Computed values

GGA-PBEsol run on Zr2HfGeO8 in I-4 finished: enthalpy of mixing ΔH_mix from the I41/a end members ZrGeO4 and ZrHfO4 = -11.19 meV/atom